First-principles data

Compound & System & Functional & Remark & Lower limit of log10 of the uptake-rate ratio W(110)/Si$_{3}$N$_{4}$ at 150 °C & Lower limit of log10 of the uptake-rate ratio W(110)/Si$_{3}$N$_{4}$ at 250 °C & Lower limit of log10 of the uptake-rate ratio W(110)/Si$_{3}$N$_{4}$ at 350 °C & Upper limit of log10 of the uptake rate on W(110) over that on Si$_{3}$N$_{4}$ at 150 °C & Upper limit of log10 of the uptake rate on W(110) over that on Si$_{3}$N$_{4}$ at 250 °C & Upper limit of log10 of the uptake rate on W(110) over that on Si$_{3}$N$_{4}$ at 350 °C \\
\hline
W(110) (bare) against a-Si$_{3}$N$_{4}$ terminated by NH$_{2}$ at 4.3 per nm² and NH at 4.3 per nm² & initial uptake of HfCl4 after the inhibitor p-toluidine (100 Pa; a full layer wherever it stays), precursor gas at 10 Pa & transition-state theory on r²SCAN+rVV10 (no better than guessing on published processes) & this method missed its lab check on sticking probabilities; first steps on ideal surfaces, not a film's selectivity; one patch of a glass that a learned potential made; the limits are for a further step that takes 1 s or no time; the slab has a lower form; this approach missed its lab check on selectivity; uptake on Si3N4 may be too high & -9.4 & -10.3 & -9.5 & 0.0 & -3.9 & -4.1 \\